{"compound": "Pt6CrY", "space_group": "P4/mmm, tetragonal", "system": "Au_{Pt} (next to 8 Pt and 4 Y), substitution level 1/24", "method": "vdW-DF-cx", "density of states within about 0.4 eV of the Fermi level [states/eV per atom]": 0.966, "spin polarisation near the Fermi level [%]": 43.49, "net spin moment of the cell [μB]": 10.02, "largest spin moment on one atom [μB]": 2.748}